DFT results

Crystal & Symmetry & Method & Result \\
\hline
Y$_2$Cl$_3$ & C2/m, No. 12 & r²SCAN & density 3.58 g/cm³; energy above competing phases -56 meV/atom; cohesive energy 4.60 eV/atom \\
GaVNi$_2$ & Fm$\bar{3}$m, No. 225 & r²SCAN & density 8.36 g/cm³; energy above competing phases 15 meV/atom; cohesive energy 4.51 eV/atom; states at Fermi level 0.71 per eV per atom \\
PdPt3 & I4/mmm & r²SCAN & density 18.90 g/cm³; energy above competing phases 0 meV/atom; cohesive energy 5.31 eV/atom; states at Fermi level 1.41 per eV per atom \\
HfSr$_6$O$_8$ & Fm$\bar{3}$m, No. 225 & r²SCAN+rVV10 & density 5.37 g/cm³; energy above competing phases 36 meV/atom; cohesive energy 5.97 eV/atom \\
LaCo2GeN & Cmcm & r²SCAN & density 7.73 g/cm³; energy above competing phases 61 meV/atom; cohesive energy 5.04 eV/atom; states at Fermi level 0.50 per eV per atom \\
β-NiMn & - & r²SCAN & density 7.57 g/cm³; energy above competing phases -65 meV/atom; cohesive energy 4.23 eV/atom; states at Fermi level 0.51 per eV per atom \\
Chevrel-phase Mo$_6$YS$_8$ & R$\bar{3}$, No. 148 & r²SCAN & density 5.60 g/cm³; energy above competing phases -29 meV/atom; cohesive energy 5.17 eV/atom; states at Fermi level 0.37 per eV per atom \\
Cu3TaTe4 & P-43m & r²SCAN & density 6.91 g/cm³; energy above competing phases -91 meV/atom; cohesive energy 3.92 eV/atom \\